Calculated properties

compound  symmetry  functional  long-wavelength refractive index  ion-clamped dielectric constant  index of refraction at 589 nm  zero-frequency electronic birefringence Δn(0)  birefringence Δn at 589 nm  absorption threshold for vertical transitions at α = 1 μm⁻¹ [eV]
AgAuF5  C2/c  r2SCAN+rVV10 shifted to the HSE06 gap  2.10  4.43  2.42  0.792  1.333  2.62